According to EAM (force field), a (010) slab of Ta-W compound TaW (space group #65) (slab thickness = 9.2 Å) has a surface energy of 2.26 J/m2. At the DFT-PBEsol level, a (010) slab of hafnium titanium silicide HfTiSi<sub>2</sub> (space group #11) (slab thickness = 3.7 Å) shows a surface energy of 2.15 J/m2. According to DFT-r2SCAN, a (11-20) slab of GeSi<sub>4</sub>C (space group #156) (slab thickness = 7.3 Å) (remark: doubtful: it includes the strain energy of another functional's geometry) has a surface energy of 1.30 J/m2. At the DFT (LDA) level, a (001) slab of silver tungsten oxide Ag<sub>4</sub>WO<sub>4</sub> (space group #139) (slab thickness = 9.7 Å) shows a surface energy of 0.36 J/m2. According to DFT-PBE, a (001) slab of HfSiO<sub>4</sub> (space group #14) (slab thickness = 7.5 Å) has a surface energy of 1.07 J/m2. According to DFT-PBE, a (11-20) slab of lanthanum iron aluminum oxide La<sub>2</sub>FeAlO<sub>6</sub> (space group #148) (slab thickness = 5.5 Å) (remark: not the ground state) has a surface energy of 0.81 J/m2. At the DFT-PBEsol level, a (11-20) slab of magnesium zinc oxide MgZnO<sub>2</sub> (space group #160) (slab thickness = 4.9 Å) (remark: doubtful: it includes the strain energy of another functional's geometry) shows a surface energy of 1.42 J/m2. According to SevenNet-l3i5 (machine-learned potential), a (010) slab of W<sub>2</sub>MoGe<sub>2</sub>Si<sub>4</sub> (space group #44) (slab thickness = 14.7 Å) has a surface energy of 2.14 J/m2.